Calculated properties

Task: estimate the r²SCAN+rVV10 result for KH2At in #11.
Answer: effective hole mass for density of states calculations 3.2 m₀, valence-band effective DOS at 300 K 1.5e+20 cm^-3 and energy separation between the two highest valence bands 0.04 eV

Task: estimate the r²SCAN+rVV10 result for BiTaF8 in #11.
Answer: effective hole mass for density of states calculations 8.0 m₀, valence-band effective DOS at 300 K 5.6e+20 cm^-3 and energy separation between the two highest valence bands 0.43 eV

Task: estimate the r²SCAN+rVV10 result for NpO2I in #11.
Answer: effective hole mass for density of states calculations 3.8 m₀, valence-band effective DOS at 300 K 1.9e+20 cm^-3 and energy offset ΔE to the next same-spin valence band 0.00 eV

Task: estimate the r²SCAN+rVV10 result for NaVO2(IO3)2·H2O in #4.
Answer: effective hole mass for density of states calculations 8.8 m₀, valence-band effective DOS at 300 K 6.6e+20 cm^-3 and energy separation between the two highest valence bands 0.04 eV

Task: estimate the r²SCAN+rVV10 result for Pt2SnO6 in C2/m.
Answer: effective hole mass for density of states calculations 6.6 m₀, valence-band effective DOS at 300 K 4.2e+20 cm^-3 and energy separation between the two highest valence bands 0.54 eV

Task: estimate the r²SCAN+rVV10 result for AgHg2InBr4 in #1.
Answer: effective hole mass for density of states calculations 0.98 m₀, valence-band effective DOS at 300 K 2.4e+19 cm^-3 and energy separation between the two highest valence bands 1.55 eV

Q: What does r²SCAN+rVV10 give for lead monoxide in #39?
A: The effective hole mass for density of states calculations is 1.8 m₀, the valence-band effective DOS at 300 K is 6.2e+19 cm^-3 and the energy separation between the two highest valence bands is 1.11 eV.

Q: What does r²SCAN+rVV10 give for YGaS3 in #40?
A: The effective hole mass for density of states calculations is 2.1 m₀, the valence-band effective DOS at 300 K is 7.4e+19 cm^-3 and the energy separation between the two highest valence bands is 0.10 eV.

Task: estimate the r²SCAN+rVV10 result for C6H8KNO4 in #15.
Answer: effective hole mass for density of states calculations 16 m₀, valence-band effective DOS at 300 K 1.7e+21 cm^-3 and energy separation between the two highest valence bands 0.00 eV

Task: estimate the r²SCAN+rVV10 result for ErICl2 in #12.
Answer: effective hole mass for density of states calculations 11 m₀, valence-band effective DOS at 300 K 9.7e+20 cm^-3 and energy separation between the two highest valence bands 0.03 eV

Q: What does r²SCAN+U+rVV10 give for nickel sulphate in #11?
A: The effective hole mass for density of states calculations is 5.0 m₀, the valence-band effective DOS at 300 K is 2.8e+20 cm^-3 and the energy offset ΔE to the next same-spin valence band is 0.40 eV.

Q: What does r²SCAN+rVV10 give for MgGeF4 in #5?
A: The effective hole mass for density of states calculations is 4.4 m₀, the valence-band effective DOS at 300 K is 2.3e+20 cm^-3 and the energy separation between the two highest valence bands is 0.69 eV.

Q: What does r²SCAN+rVV10 give for YBiCl6 in #5?
A: The effective hole mass for density of states calculations is 6.3 m₀, the valence-band effective DOS at 300 K is 4e+20 cm^-3 and the energy separation between the two highest valence bands is 0.43 eV.

Q: What does r²SCAN+rVV10 give for Er(OH)2Cl in P21/m?
A: The effective hole mass for density of states calculations is 2.1 m₀, the valence-band effective DOS at 300 K is 7.4e+19 cm^-3 and the energy separation between the two highest valence bands is 0.15 eV.

Q: What does r²SCAN+rVV10 give for LiSc(IO3)4 in P-1?
A: The effective hole mass for density of states calculations is 5.1 m₀, the valence-band effective DOS at 300 K is 2.9e+20 cm^-3 and the energy separation between the two highest valence bands is 0.16 eV.

Q: What does r²SCAN+rVV10 give for triarsenic acid in #2?
A: The effective hole mass for density of states calculations is 11 m₀, the valence-band effective DOS at 300 K is 9.6e+20 cm^-3 and the energy separation between the two highest valence bands is 0.03 eV.

Task: estimate the r²SCAN+rVV10 result for CaHI2 in #12.
Answer: effective hole mass for density of states calculations 4.9 m₀, valence-band effective DOS at 300 K 2.7e+20 cm^-3 and energy separation between the two highest valence bands 0.00 eV

Task: estimate the r²SCAN+rVV10 result for ordered Sn0.5Ge0.5S in #26.
Answer: effective hole mass for density of states calculations 0.59 m₀, valence-band effective DOS at 300 K 1.1e+19 cm^-3 and energy separation between the two highest valence bands 0.25 eV

Task: estimate the r²SCAN+rVV10 result for CaBi2O(BO3)2 in #62.
Answer: effective hole mass for density of states calculations 0.95 m₀, valence-band effective DOS at 300 K 2.3e+19 cm^-3 and energy separation between the two highest valence bands 0.12 eV

Task: estimate the r²SCAN+rVV10 result for TbYNBr3 in C2/m.
Answer: effective hole mass for density of states calculations 7.5 m₀, valence-band effective DOS at 300 K 5.1e+20 cm^-3 and energy separation between the two highest valence bands 0.34 eV

Q: What does r²SCAN+rVV10 give for AuScTe2 in #14?
A: The effective hole mass for density of states calculations is 0.84 m₀, the valence-band effective DOS at 300 K is 1.9e+19 cm^-3 and the energy separation between the two highest valence bands is 0.06 eV.

Task: estimate the r²SCAN+U+rVV10 result for FeSn2O2Cl2 in #12.
Answer: effective hole mass for density of states calculations 2.7 m₀, valence-band effective DOS at 300 K 1.1e+20 cm^-3 and energy offset ΔE to the next same-spin valence band 0.09 eV

Q: What does r²SCAN+rVV10 give for vanadyl trifluoride in #7?
A: The effective hole mass for density of states calculations is 17 m₀, the valence-band effective DOS at 300 K is 1.8e+21 cm^-3 and the energy separation between the two highest valence bands is 0.04 eV.

Task: estimate the r²SCAN+rVV10 result for NiS6F2 in #12.
Answer: effective hole mass for density of states calculations 3.1 m₀, valence-band effective DOS at 300 K 1.3e+20 cm^-3 and energy offset ΔE to the next same-spin valence band 0.06 eV

Task: estimate the r²SCAN+rVV10 result for Li(XeF2)3(AsF6) in #4.
Answer: effective hole mass for density of states calculations 24 m₀, valence-band effective DOS at 300 K 2.9e+21 cm^-3 and energy separation between the two highest valence bands 0.00 eV

Task: estimate the r²SCAN+rVV10 result for C6H6N4O3Pb in P21/c.
Answer: effective hole mass for density of states calculations 3.3 m₀, valence-band effective DOS at 300 K 1.5e+20 cm^-3 and energy separation between the two highest valence bands 0.16 eV

Task: estimate the r²SCAN+rVV10 result for LuBr2Cl in #12.
Answer: effective hole mass for density of states calculations 1.8 m₀, valence-band effective DOS at 300 K 6.1e+19 cm^-3 and energy separation between the two highest valence bands 0.21 eV

Q: What does r²SCAN+rVV10 give for LiHgI3 in #36?
A: The effective hole mass for density of states calculations is 3.2 m₀, the valence-band effective DOS at 300 K is 1.5e+20 cm^-3 and the energy separation between the two highest valence bands is 0.00 eV.

Q: What does r²SCAN+rVV10 give for C10H14CuIS2 in #12?
A: The effective hole mass for density of states calculations is 13 m₀, the valence-band effective DOS at 300 K is 1.1e+21 cm^-3 and the energy separation between the two highest valence bands is 0.03 eV.

Q: What does r²SCAN+rVV10 give for C5H4N2O4Zn in #14?
A: The effective hole mass for density of states calculations is 7.4 m₀, the valence-band effective DOS at 300 K is 5e+20 cm^-3 and the energy separation between the two highest valence bands is 0.00 eV.

Task: estimate the r²SCAN result for AgRuF7 in P21/c.
Answer: effective hole mass for density of states calculations 5.4 m₀, valence-band effective DOS at 300 K 3.2e+20 cm^-3 and energy offset ΔE to the next same-spin valence band 0.00 eV

Q: What does r²SCAN+rVV10 give for HoTe2O5Cl in #2?
A: The effective hole mass for density of states calculations is 1.6 m₀, the valence-band effective DOS at 300 K is 5.2e+19 cm^-3 and the energy separation between the two highest valence bands is 0.06 eV.